Computed values

Q: What does HISS give for V_O near the SiO₂/Si₀.₇₅Ge₀.₂₅(001) interface, Si₀.₇₅Ge₀.₂₅ strained to Si (0.9 Å into the Si0.75Ge0.25 from interface 1, total charge 0, reaction: Si-Si + HCl → Si-Cl + H-Si) (remark: one path at one site in one model; more than one step, with one saddle converged; not checked against measurements)?
A: The forward barrier is 0.75 eV and the reverse barrier is 2.00 eV.

Task: estimate the ωB97M-V/SMD//B3LYP-D4 result for the aqueous cleavage of the Hf-O bond of HfF3-OSi(OH)3 (a cluster model of a silicate of Hf) by water (3 further explicit waters, in pure water, hydrolysis) (remark: this method missed its lab check; includes the metal's uptake of water; the metal may hold too few waters; forms with a further bridge, which can be much lower, were left out).
Answer: electronic energy of the transition state relative to the separated reactants (Hf-O breaks) -96.6 kJ/mol